Compound  Space group  Functional  DOS within ~0.2 eV of EF [states/eV per atom]  Fermi-surface average of vF [10⁵ m/s]
KLiHgAs  No. 160  SCAN  0.587  3.121